Calculations on fluorite-type PtGa2 with r2SCAN meta-GGA yield a r2SCAN electron-phonon resistivity at room temperature in the lowest-resistivity direction of 10.87 uOhm cm, a resistivity anisotropy ρ_max/ρ_min (r2SCAN) of 1, a phonon-limited resistivity at 77 K from the Ziman formula (r2SCAN) of 2.21 uOhm cm, a temperature coefficient of resistivity (TCR) due to electron-phonon scattering at room temperature, calculated with r2SCAN of 0.35 % per K, a Drude momentum relaxation time at room temperature calculated with r²SCAN of 6.3 fs and a ħω_p (r²SCAN) of 8.47 eV.